An O atom (bonded to 4 Zn at 1.94 to 2.04 Å) in amorphous gallium-zinc oxide (1:2 Ga:Zn) (defect-free, melt-quenched sample 5) was studied in r2SCAN meta-GGA (remark: such values missed their lab check; a learned potential made the glass), where its ¹⁷O C_Q equals 4.67 MHz and its EFG asymmetry parameter η equals 0.09.
An O atom (bonded to 2 In and 2 Zn; 3.67 Å from the defect) at an O vacancy (charge +2; the missing O was bonded to 2 In and 2 Zn; nearest metals Zn at 2.2 Å, In at 2.5 Å, Zn at 2.6 Å, In at 2.6 Å and Zn at 3.3 Å) in amorphous indium-zinc oxide (1:2 In:Zn) was studied in r2SCAN meta-GGA (remark: such values missed their lab check; a learned potential made the glass), where its ¹⁷O C_Q equals -2.29 MHz and its EFG asymmetry parameter η equals 0.74.
An O atom (bonded to 1 In and 2 Ga; 3.96 Å from the defect) at interstitial H (charge -1; as H on metal; nearest metals Ga at 1.7 Å, In at 1.9 Å, In at 2.4 Å, Ga at 2.9 Å and Ga at 3.4 Å) in amorphous indium-gallium oxide (1:2 In:Ga) was studied in HSE06 on r2SCAN geometries (remark: such values missed their lab check; a learned potential made the glass; usually not the lowest form at this charge), where its ¹⁷O C_Q equals 5.02 MHz.
Within HSE06 on r2SCAN geometries, an O atom (bonded to 1 Ga and 2 Zn at 1.84 to 1.95 Å) in amorphous Ga-Zn oxide (Ga:Zn = 2:1) (defect-free, quenched sample 4) (remark: such values missed their lab check; a learned potential made the glass) is found to have a ¹⁷O C_Q of 5.43 MHz.
Within LAK on r2SCAN geometries, an O atom (bonded to 1 In and 3 Zn; 2.42 Å from the defect) at an O vacancy (charge +2; the missing O was bonded to 1 In and 3 Zn; nearest metals Zn at 2.0 Å, Zn at 2.2 Å, Zn at 2.5 Å, In at 2.6 Å and In at 3.3 Å) in amorphous indium-zinc oxide (1:5 In:Zn) (remark: such values missed their lab check; a learned potential made the glass) is found to have a ¹⁷O C_Q of -1.95 MHz.
An O atom (bonded to 2 In and 2 Zn; 3.52 Å from the defect) at an O vacancy holding one H (charge -1; as H on metal; the missing O was bonded to 2 In and 1 Zn; nearest metals In at 1.4 Å, In at 2.0 Å, Zn at 3.1 Å, Zn at 3.2 Å and In at 3.7 Å) in amorphous In-Zn oxide (In:Zn = 2:1) was studied in LAK on r2SCAN geometries (remark: such values missed their lab check; a learned potential made the glass; metals trap two of the electrons, and in HSE06 such forms are almost never as stable as charge +1; includes a lasting rearrangement of the glass; the sign means little, as η is near 1), where its ¹⁷O C_Q equals 1.79 MHz.
Within LAK on r2SCAN geometries, an O atom (bonded to 1 In and 3 Zn; 3.23 Å from the defect) at an O vacancy with one H 2.3 Å away (charge -1; as H on metal; the missing O was bonded to 1 In and 2 Ga; the metals nearest to the vacant site are Ga at 1.5 Å, Zn at 1.6 Å, Zn at 2.3 Å, Ga at 2.5 Å and Ga at 3.0 Å) in non-crystalline InGaZnO4 (remark: such values missed their lab check; a learned potential made the glass; metals trap two of the electrons, and in HSE06 such forms are almost never as stable as charge +1) is found to have a ¹⁷O C_Q of -1.77 MHz.
An O atom (bonded to 3 Ga; 3.91 Å from the defect) at an O vacancy (charge +2; the missing O was bonded to 3 Ga; nearest metals Ga at 1.9 Å, Ga at 2.2 Å, Ga at 2.9 Å, Ga at 3.0 Å and Ga at 3.2 Å) in amorphous Ga2O3 was studied in r2SCAN meta-GGA (remark: such values missed their lab check; a learned potential made the glass; includes a lasting rearrangement of the glass), where its ¹⁷O C_Q equals 5.79 MHz and its EFG asymmetry parameter η equals 0.48.
An O atom (bonded to 2 In and 1 Ga; 3.94 Å from the defect) at an O vacancy (charge 0; the missing O was bonded to 4 In; nearest metals In at 1.7 Å, In at 1.9 Å, In at 2.3 Å, In at 2.4 Å and Ga at 3.5 Å) in amorphous indium-gallium oxide (2:1 In:Ga) was studied in r2SCAN meta-GGA (remark: such values missed their lab check; a learned potential made the glass; it may ionize in a larger cell), where its ¹⁷O C_Q equals 4.87 MHz and its EFG asymmetry parameter η equals 0.72.
An O atom (neighbours Ga at 1.82 Å (which has 4 O), Zn at 1.89 Å (3 O), Ga at 1.89 Å (4 O); 2.89 Å from the defect) at an O vacancy (charge +2; the missing O was bonded to 2 Ga and 2 Zn; nearest metals Ga at 1.9 Å, Zn at 2.2 Å, Zn at 2.3 Å, Ga at 3.3 Å and Zn at 3.6 Å) in amorphous gallium-zinc oxide (1:1 Ga:Zn) was studied in r2SCAN meta-GGA (remark: such values missed their lab check; a learned potential made the glass; includes a lasting rearrangement of the glass), where its ¹⁷O C_Q equals 6.01 MHz and its EFG asymmetry parameter η equals 0.75.
Within HSE06 on r2SCAN geometries, an O atom (bonded to 4 Zn; 2.98 Å from the defect) at an O vacancy (charge +2; the missing O was bonded to 2 Ga and 2 Zn; nearest metals Zn at 2.1 Å, Ga at 2.5 Å, Zn at 2.5 Å, Ga at 3.3 Å and Ga at 3.3 Å) in non-crystalline In–Ga–Zn oxide with [In]:[Ga]:[Zn] = 1:3:6 (remark: such values missed their lab check; a learned potential made the glass; includes a lasting rearrangement of the glass) is found to have a ¹⁷O C_Q of -2.39 MHz.
Within LAK on r2SCAN geometries, an O atom (bonded to 1 Ga and 3 Zn; 3.45 Å from the defect) at an O vacancy holding one H (charge -1; as H on metal; the missing O was bonded to 4 Zn; nearest metals Zn at 1.6 Å, Zn at 1.8 Å, Zn at 2.1 Å, Zn at 2.3 Å and Zn at 3.1 Å) in amorphous gallium-zinc oxide (1:5 Ga:Zn) (remark: such values missed their lab check; a learned potential made the glass; it may ionize in a larger cell; metals trap two of the electrons, and in HSE06 such forms are almost never as stable as charge +1) is found to have a ¹⁷O C_Q of 3.18 MHz.
An O atom (bonded to 4 In; 2.45 Å from the defect) at an O vacancy (charge +2; the missing O was bonded to 3 In and 1 Zn; nearest metals In at 2.2 Å, In at 2.3 Å, Zn at 2.7 Å, In at 2.7 Å and In at 3.4 Å) in amorphous indium-zinc oxide (5:1 In:Zn) was studied in HSE06 on r2SCAN geometries (remark: such values missed their lab check; a learned potential made the glass), where its ¹⁷O C_Q equals 2.88 MHz.
An O atom (bonded to 2 In, 1 Ga and 1 Zn; 3.05 Å from the defect) at interstitial H (charge -1; as H on metal; nearest metals In at 1.8 Å, Ga at 1.9 Å, In at 2.5 Å, Zn at 2.6 Å and In at 3.2 Å) in non-crystalline In–Ga–Zn oxide with [In]:[Ga]:[Zn] = 2:3:1 was studied in HSE06 on r2SCAN geometries (remark: such values missed their lab check; a learned potential made the glass; usually not the lowest form at this charge), where its ¹⁷O C_Q equals 5.81 MHz.
Within LAK on r2SCAN geometries, an O atom (bonded to 2 In, 1 Ga and 1 Zn; 3.01 Å from the defect) at an O vacancy holding one H (charge +1; as H on metal; the missing O was bonded to 2 In and 1 Ga; nearest metals Ga at 2.0 Å, In at 2.3 Å, In at 2.7 Å, Zn at 3.7 Å and Ga at 3.8 Å) in non-crystalline In–Ga–Zn oxide with [In]:[Ga]:[Zn] = 10:1:1 (remark: such values missed their lab check; a learned potential made the glass) is found to have a ¹⁷O C_Q of -2.58 MHz.
An O atom (bonded to 2 In and 1 Zn; 3.16 Å from the defect) at interstitial H (charge -1; as H on metal; nearest metals Ga at 1.8 Å, In at 2.1 Å, Ga at 2.5 Å, Zn at 2.6 Å and Ga at 2.6 Å) in non-crystalline In–Ga–Zn oxide with [In]:[Ga]:[Zn] = 1:3:2 was studied in HSE06 on r2SCAN geometries (remark: such values missed their lab check; a learned potential made the glass; usually not the lowest form at this charge), where its ¹⁷O C_Q equals 5.87 MHz.
Within HSE06 on r2SCAN geometries, an O atom (bonded to 1 In, 1 Ga and 2 Zn; 3.88 Å from the defect) at interstitial H (charge -1; as H on metal; nearest metals In at 1.9 Å, In at 2.2 Å, In at 2.7 Å, In at 2.8 Å and Ga at 2.9 Å) in non-crystalline In–Ga–Zn oxide with [In]:[Ga]:[Zn] = 3:2:1 (remark: such values missed their lab check; a learned potential made the glass; usually not the lowest form at this charge) is found to have a ¹⁷O C_Q of 2.75 MHz.
An O atom (bonded to 2 In and 1 Ga; 3.92 Å from the defect) at an O vacancy (charge 0; the missing O was bonded to 4 In; nearest metals In at 1.8 Å, In at 2.0 Å, In at 2.4 Å, In at 2.7 Å and In at 3.6 Å) in non-crystalline In–Ga–Zn oxide with [In]:[Ga]:[Zn] = 4:1:1 was studied in r2SCAN meta-GGA (remark: such values missed their lab check; a learned potential made the glass; it may ionize in a larger cell), where its ¹⁷O C_Q equals 3.74 MHz and its EFG asymmetry parameter η equals 0.53.
An O atom (bonded to 3 Ga; to 2 Ga without the defect; 3.50 Å from the defect) at an O vacancy holding one H (charge -1; as H on metal; the missing O was bonded to 3 Ga; nearest metals Ga at 1.4 Å, Ga at 1.9 Å, Ga at 2.0 Å, Ga at 3.2 Å and Ga at 3.5 Å) in amorphous indium-gallium oxide (1:5 In:Ga) was studied in r2SCAN meta-GGA (remark: such values missed their lab check; a learned potential made the glass; metals trap two of the electrons, and in HSE06 such forms are almost never as stable as charge +1), where its ¹⁷O C_Q equals 6.39 MHz and its EFG asymmetry parameter η equals 0.34.
An O atom (bonded to 2 In and 2 Zn at 1.95 to 2.16 Å) in amorphous In-Ga-Zn oxide (In:Ga:Zn = 2:1:3) (defect-free, quenched sample 4) was studied in r2SCAN meta-GGA (remark: such values missed their lab check; a learned potential made the glass), where its ¹⁷O C_Q equals -2.04 MHz and its EFG asymmetry parameter η equals 0.83.
Within r2SCAN meta-GGA, an O atom (bonded to 2 In and 1 Ga at 1.87 to 2.12 Å) in amorphous indium-gallium oxide (1:1 In:Ga) (defect-free, melt-quenched sample 5) (remark: such values missed their lab check; a learned potential made the glass) is found to have a ¹⁷O C_Q of 6.10 MHz and an EFG asymmetry parameter η of 0.47.
An O atom (bonded to 1 In and 2 Ga at 1.83 to 2.13 Å) in non-crystalline In–Ga–Zn oxide with [In]:[Ga]:[Zn] = 1:4:1 (defect-free, melt-quenched sample 6) was studied in r2SCAN meta-GGA (remark: such values missed their lab check; a learned potential made the glass), where its ¹⁷O C_Q equals 4.93 MHz and its EFG asymmetry parameter η equals 0.30.
An O atom (bonded to 2 In and 2 Zn; 2.92 Å from the defect) at interstitial H (charge +1; as a hydroxyl; nearest metals Zn at 2.2 Å, Zn at 2.3 Å, Zn at 2.5 Å, Zn at 2.7 Å and Zn at 2.7 Å) in amorphous indium-zinc oxide (1:3 In:Zn) was studied in LAK on r2SCAN geometries (remark: such values missed their lab check; a learned potential made the glass), where its ¹⁷O C_Q equals 1.60 MHz.
Within r2SCAN meta-GGA, an O atom (bonded to 3 Ga; 3.53 Å from the defect) at interstitial H (charge +1; as a hydroxyl; nearest metals Ga at 2.3 Å, Ga at 2.4 Å, Ga at 2.7 Å, Ga at 2.9 Å and Ga at 3.1 Å) in amorphous gallium-zinc oxide (5:1 Ga:Zn) (remark: such values missed their lab check; a learned potential made the glass) is found to have a ¹⁷O C_Q of 5.16 MHz and an EFG asymmetry parameter η of 0.73.
An O atom (bonded to 2 In and 1 Ga; 3.75 Å from the defect) at an O vacancy with one H 4.3 Å away (charge -1; as H on metal; the missing O was bonded to 2 In and 2 Zn; the metals nearest to the vacant site are In at 1.7 Å, Zn at 1.9 Å, Zn at 2.0 Å, Zn at 2.6 Å and Zn at 3.3 Å) in amorphous In-Ga-Zn oxide (In:Ga:Zn = 1:1:2) was studied in HSE06 on r2SCAN geometries (remark: such values missed their lab check; a learned potential made the glass; it may ionize in a larger cell; metals trap two of the electrons, and in HSE06 such forms are almost never as stable as charge +1; includes a lasting rearrangement of the glass), where its ¹⁷O C_Q equals 3.83 MHz.
An O atom (bonded to 4 Zn; 2.85 Å from the defect) at interstitial H (charge -1; as H on metal; nearest metals Zn at 1.6 Å, Zn at 1.7 Å, In at 3.3 Å, Zn at 3.5 Å and In at 3.6 Å) in amorphous indium-zinc oxide (1:1 In:Zn) was studied in LAK on r2SCAN geometries (remark: such values missed their lab check; a learned potential made the glass; usually not the lowest form at this charge), where its ¹⁷O C_Q equals 1.52 MHz.
An O atom (bonded to 3 Zn; 3.73 Å from the defect) at an O vacancy with one H 2.9 Å away (charge -1; as H on metal; the missing O was bonded to 4 Zn; the metals nearest to the vacant site are Zn at 1.1 Å, Zn at 1.6 Å, Zn at 2.2 Å, Zn at 3.2 Å and Zn at 3.3 Å) in non-crystalline In–Ga–Zn oxide with [In]:[Ga]:[Zn] = 1:1:4 was studied in HSE06 on r2SCAN geometries (remark: such values missed their lab check; a learned potential made the glass; metals trap two of the electrons, and in HSE06 such forms are almost never as stable as charge +1; includes a lasting rearrangement of the glass), where its ¹⁷O C_Q equals 4.30 MHz.
Within HSE06 on r2SCAN geometries, an O atom (bonded to 1 In and 3 Zn; 2.96 Å from the defect) at an O vacancy (charge 0; the missing O was bonded to 2 In and 2 Zn; nearest metals In at 1.6 Å, In at 1.9 Å, Zn at 2.3 Å, Zn at 2.7 Å and Zn at 2.9 Å) in amorphous In-Ga-Zn oxide (In:Ga:Zn = 5:1:6) (remark: such values missed their lab check; a learned potential made the glass) is found to have a ¹⁷O C_Q of -1.77 MHz.